First-principles data

r²SCAN+U gives Cr2 Fe3 O24 P6 V1 (P1) a calculated min. direct gap of 1.12 eV.
DFT-r2SCAN predicts that Cu2 Sc3 Zn9 (Immm) has an average Sc Bader charge of 1.54 e, an average Cu Bader charge of -0.46 e and an average Zn Bader charge of -0.41 e.
r²SCAN+rVV10 predicts that C10H10AuClN2S2 (C2/c) has an electron effective mass of 3.90 m_e.
DFT-r2SCAN predicts that WPd12Ga3 (P4/mmm) has a mean Bader atomic volume of tungsten of 13.6 Å3, a mean Bader atomic volume of palladium of 15.5 Å3 and a mean Bader atomic volume of gallium of 12.2 Å3.